DFT results

| Crystal | System | Method | Remark | Result |
|---|---|---|---|---|
| MnP-type nickel monosilicide | - | optB88-vdW//rev-vdW-DF2 | - | formation enthalpy at 298 K including harmonic vibrational contributions -0.421 eV/atom |
| third transition state in the aqueous cleavage of the Si-O bond of SiF3-OB(OH)3⁻ (a cluster model of borosilicate glass) by F⁻ | 3 further explicit waters, etchant at 1 mol/L, associative path; at this point: 2 H transfers | B3LYP-D4/C-PCM | continuum solvation is poor at so high a charge | r(Si–O_leaving) 1.759 Å; magnitude of the unstable-mode frequency 933 1/cm |
| polar orthorhombic (Pca21) HfO2 with Pb on 3.12% of the cation sites and compensating vacancies on 1.56% of the O sites | stress-free, one quasi-random Hf31PbO63 cell | HSE06 hybrid DFT | not checked against measurements | average high-frequency dielectric constant ε∞ 4.47 |
| gaseous TaO(OH) | name: hydroxooxotantalum | CCSD(T)//ωB97X-D3(BJ) | not checked against measurements | vertical IP 7.70 eV; adiabatic ionization potential 7.63 eV; EA_vert 0.95 eV; electron affinity E(optimized neutral) − E(optimized anion) 1.20 eV; vertical detachment energy (VDE) of the anion 1.48 eV |
| near-interface dangling-bond defect on a Si atom bonded to three other Si atoms, in HfO2/SiO2 on (001) silicon | 0.6 Å into the Si from interface 4, the lower (001) face of Si against SiO2, total charge 0, reaction: Si• + HF → Si-F + H | HISS | one path at one site in one model; the released atom ends up bonded, not free; the reactants have a lower arrangement; not checked against measurements | forward energy barrier 1.57 eV; energy change of the reaction (products minus reactants) 0.08 eV |
| aqueous complex-formation reaction Cu(H2O)4⁺ + C3H3N2⁻ = Cu(C3H4N2)(OH)⁰ + 3 H2O | ligand, in any protonation state: imidazole | r2SCAN-D4/SMD//B3LYP-D4 with 12 explicit outer waters | the same calculation in ωB97M-V/SMD missed its lab check; the method's mean absolute error on like measurements is 1.9 log units | decadic logarithm of the complexation constant at 25 °C 14.2 |
| interstitial B at the coincidence interface of B20 CoSi(001) with O-terminated α-quartz SiO2(0001) | most stable site, one solute atom per 1.54 nm², matched at 8:7 surface cells, rotated by 0°, SiO2 strained by 2.9% and 1.8% | r2SCAN meta-GGA | an idealized interface, with no sites tried inside the SiO2; the partner has distorted; the host has moments that may be an artifact; the interface was relaxed in a higher electronic state | distance from the B solute to the nearest Co atom 1.99 Å; distance from the B solute to the nearest Si atom 2.33 Å; QTAIM charge of the B solute -0.27 e; on-site moment of the B solute by Hirshfeld population analysis 0.01 μB; Voronoi volume VV of solute B 8.8 Å³ |
| H interstitial in amorphous In-Ga-Zn-O (In:Ga:Zn = 2:3:1) | averaged over O sites with 2 In + 2 Zn neighbours | r2SCAN meta-GGA | a learned potential made the glass; not checked against measurements | relative site energy versus the average O site (q = +1) -0.18 eV |
| the reaction NH2* → NH* + H* on Al/Ni-terminated NiAl(110) | - | rev-vdW-DF2 | this method missed its lab check | activation barrier relative to the adsorbed reactant 0.97 eV |
| (3-dimethylaminopropyl)dimethylindium adsorbed on α-cristobalite SiO2(101) with 4.9 single silanols per nm² | molecular adsorption, coverage 0.61 nm⁻² | r2SCAN+rVV10 | this method missed its lab check | adsorbate binding energy Eb (more negative = stronger binding) -0.85 eV |
| bare (110) face of molybdenum | reaction MoCl5 → MoCl5* (between the inhibitors) at a full inhibitor layer of butylamine (bound by BuNH2 → C4H10N* + ½ H2; 5.9 per nm²), less one molecule per cell,, 1.54 nm² supercell, gas pressure 10 Pa | transition-state theory on r2SCAN+rVV10 | not checked against measurements; from a constrained structure, not a true saddle; the adsorbed precursor is ionized, so this holds only at about one per cell; the top may be a constrained point on the way into the layer; with estimated vibrations | log10(ν / s⁻¹) of the reaction out of the adsorbed state at 400 °C 12.2; log10(k/s⁻¹) from the adsorbed state at 400 °C 7.9 |
| BaTiO3 in the perovskite structure with 1 Y and 1 F substituting for Ti and O, respectively, per 8 f.u. | zero-stress geometry in P1, lowest-energy atomic arrangement found, axes chosen so that apc ≤ bpc ≤ cpc | r2SCAN+rVV10 | not checked against measurements | lattice parameter a 4.050 Å; lattice parameter b 4.069 Å; unit cell parameter c 4.076 Å; cell volume per formula unit 67.18 Å³; mean angle subtended at a shared anion by adjacent octahedral cations 171.8 degrees; maximum deviation of the cell angles from 90° 0.2 degrees |